DFT results

| Compound | Space group | Functional | Bulk modulus [GPa] |
|---|---|---|---|
| NiHgC6N6 | Fm-3m | PBEsol | 49 |